HISS+SOC gives the (010) face of SrTeO4 (space group #13) (d_slab = 12.1 Å) a calculated smallest direct gap of 4.821 eV.

r2SCAN gives the (11-20) face of CuCrS2 (space group #160) (d_slab = 5.2 Å) a magnetic moment of 0.75 μB/atom.

HSE06 predicts that HgAlSCl (space group #156) has a volume of 29.9 Å³/atom.

HSE06+D3 gives SrMg2I6 (space group C2/m) a lattice constant a of 18.68 Å, a lattice constant b of 4.330 Å, a lattice constant c of 9.036 Å, a density of 4.186 g/cm³, a mean distance to the nearest neighbour of 2.958 Å and a β of the conventional cell of 103.0 °.

PET-MAD-S 1.6 (machine-learned potential) predicts that Nb2TaV2Al (space group #12) has a volume of 16.5 Å³/atom.

PBEsol+SOC gives BaYb2NiO5 (space group #71) (remark: doubtful: the run may have ended in a false, metastable or unconverged electronic or spin state; 4f moments left out) a magnetic moment of 0.14 μB/atom.

HSE06 predicts that lead replacing bismuth in LiGeBiTe3 (space group #156) (1/4 substitution) (remark: doubtful: it includes the strain energy of another functional's geometry) has a substitution energy of 0.17 eV.

LDA predicts that zinc-blende GaSb (space group #216) has a calculated gap between filled and empty levels of 0.139 eV.

HLE17 gives the (001) face of Ge2Si (space group #4) (H-capped slab of thickness 11.7 Å) a calculated band gap of 1.48 eV.

optPBE-vdW gives a neutral selenium-on-nickel antisite defect (6-fold site) in PdNi5Se8 (space group #119) (28-site supercell) a density of states within about 0.4 eV of the Fermi level of 0.626 states/eV per atom.

PBEsol gives a neutral gallium-on-phosphorus antisite defect (next to 4 Ga) in InGa2P3 (space group #31) (24-atom supercell, referenced to the pure elements) (remark: doubtful) a formation energy of 2.27 eV.

HSE06 gives Cr substituting for Mg in bridgmanite (MgSiO3) (space group Pnma) (1 in 8) (remark: doubtful) a calculated widest gap near the Fermi level of 3.919 eV. Experiment gives undoped MgSiO3 (enstatite, Pbca) a band gap of 8.8 eV (300 K, normal-incidence specular reflectance).